First-principles data

Task: estimate the PBEsol result for the (0001) surface of Ta5W2 (R-3m) (19.5 Å film).
Answer: work function 3.8 eV

Q: What does r2SCAN+D3(BJ) give for a neutral missing nitrogen atom (V(N)) (site 2 of 3) in AsGa6N3P2 (Pm) (supercell size: 24 atoms)?
A: The density of states within about 0.4 eV of the Fermi level is 0.110 states/eV per atom.

Q: What does PBEsol give for Ca6RuO8 (Fm-3m)?
A: The density of states within about 0.4 eV of the Fermi level is 0.264 states/eV per atom, the spin polarisation near the Fermi level is -95.58 % and the largest spin moment on one atom is 1.235 μB.

Task: estimate the LDA result for BeO (F-43m).
Answer: calculated widest gap near the Fermi level 6.681 eV and calculated gap between filled and empty levels 6.681 eV
Measurements on BeO (P63mc) find a band gap of 10.6 eV.

Task: estimate the PET-OMat-S (machine-learned potential) result for the (100) facet of Al2GeLa2 (Cmcm) (t_film = 6.1 Å) (remark: doubtful: the cells may differ in a second way, such as a distortion that only some of them made, so their differences needn't come from the stated change).
Answer: surface energy 0.9 J/m2

Task: estimate the PBEsol result for the (11-20) facet of anti-CdCl2-type Cs2O (t_film = 12.4 Å).
Answer: surface energy 0.2 J/m2

Task: estimate the r2SCAN result for neutral hydrogen at an interstitial site (H(i)) in NbSi2Zr2 (P4/mbm) (supercell size: 30 atoms).
Answer: largest shift of a host atom 0.039 Å

Q: What does r2SCAN give for Ge substituting for Al in Fe2CoAl (F-43m) (1 in 8)?
A: The density of states within about 0.4 eV of the Fermi level is 0.759 states/eV per atom, the spin polarisation near the Fermi level is -52.83 %, the net spin moment of the cell is 49.06 μB and the largest spin moment on one atom is 2.786 μB.